Q: What does rev-vdW-DF2 give for the band of the antisymmetric C-H stretch of CH2 bonded to C and Zn (mixed with the antisymmetric C-H stretch of CH3 bonded to C; one mode per cell) at the reacting site after the step Hf-O-H* + ZnEt2 → Hf-O-ZnEt* + C2H6 (earlier: HfCl4 binds at O-H and loses Cl as HCl, then H2O replaces the grafted group's Cl with OH, releasing HCl (three times)) on alpha-cristobalite SiO2 (101) surface carrying 4.9 × 10¹⁴ single silanols/cm² (A_cell = 1.6 nm²) (remark: such values missed their lab check in r2SCAN+rVV10; the product may have lower forms)?
A: The harmonic wavenumber is 2979 cm⁻¹.

Task: estimate the r2SCAN+rVV10 result for the band of the Si-H stretch of SiH bonded to three Si (2 modes per cell) beside the reacting site before the step Ge2H6(g) → GeH3* + GeH3* (at two bonded surface atoms (bare Si and bare Ge)) on otherwise H-covered Si(110) (1.3 nm² cell).
Answer: intensity-weighted mean harmonic frequency 2141 cm⁻¹, anharmonic frequency (Morse estimate) 2060 cm⁻¹ and harmonic frequency ω of the deuterated analog (D for H) 1539 cm⁻¹